DFT results

compound; symmetry; case; functional; remark; result
TiN(001)/monoclinic ZrO2(010)/TiN(001) capacitor with excess oxygen (5.5 atoms/nm²); -; "N atom (bonded to 1 N at 1.37 Å and 3 Ti at 2.06 to 2.08 Å; bonded to the added N; in the electrode's outer plane) at interstitial N (0.7 Å outside the electrode's outer plane) in a stack"; PBEsol ΔSCF on r2SCAN geometries; "atoms' shifts narrowly missed their lab check; one small model of the interface; includes a wider rearrangement of the stack"; "N 1s core-level shift relative to the same atom in the defect-free structure 1.01 eV; N 1s initial-state shift referenced to the same atom without the defect 0.74 eV; screening part of the defect-induced N 1s core-level shift (same atom, with vs. without the defect) 0.27 eV"
reaction Ir(acac)(CO)2* + H* → Ir(CO)2* + Hacac* on Si-terminated IrSi(011) (axes b < a < c); -; Hacac: acetylacetone (enol), acac: acetylacetonate; rev-vdW-DF2; "this method missed its lab check; only an estimate, as no saddle converged"; barrier height from the separately adsorbed reactants 1.30 eV
amorphous InGaZnO4 (a-InGaZnO4); -; "O atom (bonded to 2 In, 1 Ga and 1 Zn; 3.75 Å from the defect) at an O vacancy holding one H (charge +1; as H on metal; the missing O was bonded to 1 In and 3 Ga; nearest metals Ga at 2.0 Å, Ga at 2.3 Å, Ga at 2.4 Å, In at 2.5 Å and Ga at 3.7 Å)"; r²SCAN; "such values missed their lab check; a learned potential made the glass; the sign means little, as η is near 1"; "C_Q(¹⁷O) 2.56 MHz; quadrupolar asymmetry 0.93"
gaseous SiCl2(OiPr)⁻; -; singlet, anion of: dichloro(isopropoxo)silicon; ωB97X-D3(BJ); -; "net atomic charge of silicon in the Hirshfeld scheme 0.01 e; partial charge per Cl atom (Hirshfeld) -0.33 e; net Hirshfeld charge on the OiPr ligand -0.34 e"
bare Cu(111); -; "C atom (in C3H9Si; bonded to 3 H and Si; one of 3 alike) of the adsorbed product of the step SiMe3(NMe2) → SiMe3* + NMe2*, coverage 1.14 per nm²"; r2SCAN on r2SCAN+rVV10 geometries; the product may have lower forms; "Bader effective charge of carbon in the ground state -0.75 e; q_Bader(C) with the core hole (hole charge included) -1.40 e; screening electrons gained by the adsorbate with the core hole (Bader count, which overstates charge transfer) 0.58"
adsorbate-free Co (0001) facet; -; "O atom (in Cl3MoO; bonded to Mo, and to 3 Co of the surface) of the adsorbed product of the step MoOCl4 → MoOCl3* + Cl*, adsorption density 1.19 nm⁻²"; PBEsol ΔSCF on r2SCAN+rVV10 geometries; "not checked against measurements; the product may have lower forms"; O 1s XPS chemical shift referenced to O bonded to Mo in the free MoOCl4 molecule after addition of the adsorbate-free surface's work function -3.39 eV
β-Si3N4; P63/m; As on N's site, charge -1, spin 1/2, on the N site with 3 Si at a mean 1.74 Å, about C1 symmetry, nucleus: Si with 4 N at 1.70 to 1.73 Å, 4.75 Å from the atom with the most spin; PBEsol on HSE06 geometries; this charge is never the stable one; net spin within the atom's Voronoi cell 0.020 electrons
gaseous PtI4; -; name: platinum tetraiodide; ωB97M-V//ωB97X-D3(BJ); -; "weight of I-centered 5p orbitals in the relaxed anion's excess-electron orbital 98 %; root-mean-square radius of the excess electron's orbital at the optimized anion geometry 3.0 Å"
isolated system of one neutral carbon atom and one neutral niobium atom; -; lowest-energy state found, with respect to the isolated atoms; scalar-relativistic PBE0; not checked against measurements; interaction energy at a separation of 1.5 Å -4.182 eV
ferroelectric orthorhombic ZrO2; -; interstitial Au; r2SCAN with HSE06 band edges; "a lower state may be missing; the carriers may be the host's own; the guest may have taken a host atom's site; such peaks were too low in GaN"; emission peak energy for radiative hole capture in charge state -1 1.49 eV
Si2Cl6 on pristine freestanding graphene; -; coverage 0.77 × 10¹⁴ cm⁻², molecular state; r2SCAN+rVV10; -; "shortest non-bonded adsorbate Cl to surface C distance 3.46 Å; largest adsorption-induced change in Si-Si bond length 0.030 Å; largest-magnitude change in Si-Cl bond length on adsorption (signed) 0.001 Å"
gas-phase ion-pair formation e⁻ + RhCp(NH3) → RhCp⁻ + NH3⁺ + e⁻; -; -; B2GP-PLYP-D3(BJ)//ωB97X-D3(BJ); not checked against measurements; minimum energy thermochemically required for the reaction at 0 K 10.53 eV
amorphous Al2O3 with 7.2 OH per nm²; -; inhibitor layer of FC6H4NH2 (bound by FC6H4NH2 + OH* → C6H5NF* + H2O), 1.11 nm² cell, 0.9 molecules per nm²; r2SCAN+rVV10; "one patch of a glass that a learned potential made; the slab has a lower form"; "average N-Al distance in the surface bonds 1.83 Å; mean Bader charge of the largest adsorbed fragment of a molecule -0.84 e; difference in cell dipole moment, inhibited minus uninhibited surface (positive if its positive end points outward) -0.08 e Å"
reaction Al(C2H5)3Cl* + Ti(N(CH3)2)2Cl* → Ti(N(CH3)2)2(C2H5)Cl* + Al(C2H5)2Cl* on Al-terminated Al3Ti(110); -; -; RPBE//rev-vdW-DF2; this method puts whole depositions too far uphill; reaction energy with each species adsorbed separately 0.53 eV
bare (110) face of molybdenum; -; "reaction MoOCl4 → MoOCl3* + Cl* at a full inhibitor layer of trimethoxy(propyl)silane (bound by Si(nPr)(OMe)3 → SiC5H13O2* + CH2O* + ½ H2; 2.0 per nm²), less one molecule per cell,, 10 Pa gas pressure, 1.54 nm² cell"; transition-state theory on rev-vdW-DF2//r2SCAN+rVV10; "not checked against measurements; an upper limit; its electronic state is in doubt; with estimated vibrations"; "log10 of the site-normalized net reaction rate in s⁻¹ at 250 °C, with competing channels neglected 4.2; log10 of the site-normalized net reaction rate in s⁻¹ at 400 °C, with competing channels neglected 4.1; log10 of the site-normalized net reaction rate in s⁻¹ at 550 °C, with competing channels neglected 4.1"
Si–O bond cleavage by HF in the low-k organosilicate cluster model Si(CH3)3-OSiH3 in aqueous solution; -; with 3 extra explicit water molecules and 1 M etchant, via an associative route; r2SCAN-D4/SMD//B3LYP-D4; "this method missed its lab check; in ωB97M-V/SMD it lies below a neighboring minimum, so is no barrier from that side"; "G(TS1) − ΣG(isolated reactants) at 25 °C (Si–F bond formation and 2 H transfers) 100.8 kJ mol⁻¹; Gibbs free energy ΔG at 25 °C of the second transition state, involving cleavage of the Si–O bond and 2 hydrogen transfers, referenced to infinitely separated reactants 97.6 kJ mol⁻¹"
α-cristobalite SiO2(101) with 4.9 single silanols per nm²; -; "Zr atom (in Cl3H2HfO3Zr; bonded to 2 O and 3 Cl) of the adsorbed product of the step Hf-O-H* + ZrCl4 → Hf-O-ZrCl3* + HCl (earlier: HfCl4 binds at O-H and loses Cl as HCl, then H2O replaces the grafted group's Cl with OH, releasing HCl (three times)), coverage 0.61 per nm²"; HSE06 ΔSCF on r2SCAN+rVV10 geometries; "not checked against measurements; the product may have lower forms; less sure for a transition metal in a compound"; XPS chemical shift of Zr 3d5/2 vs. Zr bonded to 4 Cl in ZrCl4(g) -1.13 eV
CHCHCHCC/Ru(10-11) adsorption system; -; -; RPBE//rev-vdW-DF2; the same calculation in rev-vdW-DF2 missed its lab check; E_f (vs. CH4(g), H2(g)) 5.92 eV
gaseous Si(NMe2)3(OEt); -; name: tris(dimethylamino)(ethoxy)silane; ωB97M-V//ωB97X-D3(BJ); -; "proportion of N 2p character in the vertically ionised molecular orbital 74 %; proportion of H 1s character in the vertically ionised molecular orbital 18 %; rms radius of the hole orbital for vertical ionization 2.2 Å"
SiCl2CH3/W(110) adsorption system; -; -; rev-vdW-DF2; -; "d(Si_ads–W_surf), shortest 2.46 Å; d(Cl_ads–W_surf), shortest 2.60 Å; C-H bond length of the adsorbed species 1.10 Å; C-Si bond length of the adsorbed species 1.88 Å; Si-Cl bond length of the adsorbed species 2.24 Å"
Al; Fm-3m; Al-site Ti at the (111) ISF; r2SCAN (VASP); -; V_rel (far from the fault) 1.0 Å^3
adsorbate-free Ir (111) facet; -; "surface Ir atom (bonded to 9 Ir, and to C of the adsorbate; 0.1 Å above the adsorbate-free surface's top heavy atom; one of 2 alike) beside intact adsorbed CpH, adsorption density 0.98 nm⁻²"; PBEsol ΔSCF on r2SCAN+rVV10 geometries; its lab check passed, but had no case like this; "Ir 4f7/2 core-level binding energy (CLBE, Fermi-level reference, aligned to one measured peak) 60.49 eV; XPS chemical shift of Ir 4f7/2 from the substrate component -0.32 eV"
gas-phase reaction AlMe2(CF3) → AlMe(CF3) + Me; -; -; PBE0-D3(BJ); -; "reactant Al-C distance to the leaving group 1.941 Å; overall Wiberg-Mayer bond order between the leaving ligand and the rest of the complex 0.86; relaxed force constant (1/compliance constant) of the scissile bond 238 N/m; Q_Bader(L), L = leaving ligand, reactant geometry -0.74 e; vertical bond dissociation energy, electronic energy only 389 kJ mol⁻¹"
chlorine-on-oxygen substitutional defect in In2O3 (amorphous); -; in place of an O atom that had three In nearest neighbors at 2.09, 2.14 and 2.17 Å; HSE06 (relaxed in HSE06); "a learned potential made the glass; not checked against measurements; one site in one model"; reaction energy ΔE for V_O (charge +2) + ½Cl2 → filled site (charge +1) with E_F at the conduction band minimum (negative if favourable) -0.77 eV